First-principles data

adsorbed TMA on the clean NiAl (110) facet, coverage 1.08 per nm², intact
functional: r²SCAN+rVV10
E_def,surf: 0.19 eV
adsorbate deformation energy: 1.48 eV
interaction energy of the strained adsorbate and surface in the distortion/interaction analysis: -2.73 eV
non-local dispersion part of the adsorption energy: -0.42 eV

Te(tBu)2 adsorbed on bare Cu(111), coverage 0.67 per nm², intact
functional: r²SCAN+rVV10
E_def,surf: 0.07 eV
adsorbate deformation energy: 0.13 eV
interaction energy of the strained adsorbate and surface in the distortion/interaction analysis: -1.86 eV
non-local dispersion part of the adsorption energy: -0.74 eV

Ni(acac)2 adsorbed on α-cristobalite SiO2(101) with 4.9 single silanols per nm², coverage 0.61 per nm², intact
functional: r²SCAN+rVV10
E_def,surf: 0.44 eV
adsorbate deformation energy: 0.12 eV
interaction energy of the strained adsorbate and surface in the distortion/interaction analysis: -2.00 eV
non-local dispersion part of the adsorption energy: -0.63 eV

W(NtBu)2(NMe2)2 adsorbed on hydroxylated bixbyite Y2O3(111), with 3.1 bridging OH per nm², coverage 0.52 per nm², intact
functional: r²SCAN+rVV10
remark: a bond of the surface opens
E_def,surf: 0.98 eV
adsorbate deformation energy: 1.92 eV
interaction energy of the strained adsorbate and surface in the distortion/interaction analysis: -5.03 eV
non-local dispersion part of the adsorption energy: -1.07 eV